DFT results

AlSc (Pm-3m, no. 221), free-standing (110) slab, 0.95 nm thick,, 4 atomic layers | PBEsol on rescaled r²SCAN geometries (remark: not checked against measurements) | energy ΔE above the bulk crystalline phase (T = 0 K): 0.353 eV/atom | excess energy per unit nominal surface area at 0 K: 1.43 J/m2
Al3Os2 (I4/mmm, no. 139), free-standing (110) slab, 0.44 nm thick,, 2 atomic layers | r²SCAN (remark: not checked against measurements) | energy ΔE above the bulk crystalline phase (T = 0 K): 0.905 eV/atom | excess energy per unit nominal surface area at 0 K: 2.33 J/m2
Al3Pt2 (P-3m1, no. 164), free-standing (01-12) slab, 0.42 nm thick,, 6 atomic layers | RPBE on rescaled r²SCAN geometries (remark: not checked against measurements) | energy ΔE above the bulk crystalline phase (T = 0 K): 0.615 eV/atom | excess energy per unit nominal surface area at 0 K: 1.28 J/m2
SiTa2 (I4/mcm, no. 140), freestanding NW (wire axis ∥ [100], D = 0.83 nm), 21 atoms per repeat, as Ta14Si7 | r²SCAN (remark: not checked against measurements; magnetic here, unlike the bulk, perhaps spuriously) | energy ΔE above the bulk crystalline phase (T = 0 K): 1.407 eV/atom | excess energy per unit nominal surface area at 0 K: 2.93 J/m2
HfSi2 (Cmcm), free-standing 0.58 nm diameter [001] nanowire, 6 atoms per repeat, as Hf2Si4 | r²SCAN (remark: not checked against measurements) | energy ΔE above the bulk crystalline phase (T = 0 K): 1.193 eV/atom | excess energy per unit nominal surface area at 0 K: 1.72 J/m2
HfN (Fm-3m, no. 225), free-standing (110) slab, 0.48 nm thick,, 3 atomic layers | r²SCAN (remark: not checked against measurements; magnetic here, unlike the bulk, perhaps spuriously) | energy ΔE above the bulk crystalline phase (T = 0 K): 0.876 eV/atom | excess energy per unit nominal surface area at 0 K: 2.93 J/m2
RhSi (Pnma, no. 62), freestanding NW (wire axis ∥ [100], D = 0.79 nm), 20 atoms per repeat, as Rh10Si10 | PBEsol on rescaled r²SCAN geometries (remark: not checked against measurements; partly reconstructed from the ideal cut) | energy ΔE above the bulk crystalline phase (T = 0 K): 0.958 eV/atom | excess energy per unit nominal surface area at 0 K: 2.24 J/m2
AlRh (Pm-3m, no. 221), free-standing (111) slab, 0.43 nm thick,, 5 atomic layers, both faces Al-terminated | RPBE on rescaled r²SCAN geometries (remark: not checked against measurements) | E − E_bulk per atom (0 K, μ of excess atoms set to that of metallic Al): 0.566 eV/atom | E_excess/A_nominal at 0 K (surplus atoms vs. metallic Al): 1.44 J/m2
Si2Ta (P6222, no. 180), freestanding NW (wire axis ∥ [2-1-10], D = 0.59 nm), 9 atoms per repeat, as Ta3Si6 | r²SCAN (remark: not checked against measurements; partly reconstructed from the ideal cut) | energy ΔE above the bulk crystalline phase (T = 0 K): 1.306 eV/atom | excess energy per unit nominal surface area at 0 K: 2.13 J/m2
Al2Pt (Fm-3m, no. 225), free-standing (100) slab, 0.49 nm thick,, 3 atomic layers, both faces Al-terminated | r²SCAN (remark: not checked against measurements) | E − E_bulk per atom (0 K, μ of excess atoms set to that of metallic Al): 0.640 eV/atom | E_excess/A_nominal at 0 K (surplus atoms vs. metallic Al): 1.47 J/m2
Mo2N (I41/amd, no. 141), freestanding NW (wire axis ∥ [100], D = 0.93 nm), 24 atoms per repeat, as Mo16N8 | r²SCAN (remark: not checked against measurements) | energy ΔE above the bulk crystalline phase (T = 0 K): 0.753 eV/atom | excess energy per unit nominal surface area at 0 K: 2.34 J/m2
NTa (Fm-3m, no. 225), freestanding NW (wire axis ∥ [100], D = 0.43 nm), 6 atoms per repeat, as Ta3N3 | PBEsol on rescaled r²SCAN geometries (remark: not checked against measurements) | energy ΔE above the bulk crystalline phase (T = 0 K): 1.398 eV/atom | excess energy per unit nominal surface area at 0 K: 2.29 J/m2
Al2Sc (Fd-3m), free-standing 1.16 nm thick (110) film, 9 atomic layers, both faces Al-terminated | r²SCAN (remark: not checked against measurements) | E − E_bulk per atom (0 K, μ of excess atoms set to that of metallic Al): 0.279 eV/atom | E_excess/A_nominal at 0 K (surplus atoms vs. metallic Al): 1.44 J/m2
Al3Ti (I4/mmm), free-standing 1.02 nm diameter [100] nanowire, D022 structure, 20 atoms per repeat, as Al15Ti5 | PBEsol on rescaled r²SCAN geometries (remark: not checked against measurements) | energy ΔE above the bulk crystalline phase (T = 0 K): 0.779 eV/atom | excess energy per unit nominal surface area at 0 K: 2.04 J/m2
Pt2Si (I4/mmm), free-standing 0.8 nm diameter [110] nanowire, 18 atoms per repeat, as Pt12Si6 | RPBE on rescaled r²SCAN geometries (remark: not checked against measurements) | energy ΔE above the bulk crystalline phase (T = 0 K): 0.678 eV/atom | excess energy per unit nominal surface area at 0 K: 1.37 J/m2
Al2Au (Fm-3m, no. 225), freestanding NW (wire axis ∥ [110], D = 1.49 nm), 41 atoms per repeat, as Al27Au14 | PBEsol on rescaled r²SCAN geometries (remark: not checked against measurements; partly reconstructed from the ideal cut) | E − E_bulk per atom (0 K, μ of excess atoms set to that of metallic Au): 0.401 eV/atom | E_excess/A_nominal at 0 K (surplus atoms vs. metallic Au): 1.33 J/m2